Simulation summary

formula & symmetry & case & method & defect formation enthalpy ΔH$_{f}$ [eV] \\
\hline
HfRhPdSn & F$\bar{4}$3m, cubic & neutral Pd monovacancy, 32-atom simulation cell, with respect to the elemental phases & r2SCAN+rVV10+SOC & 0.7 \\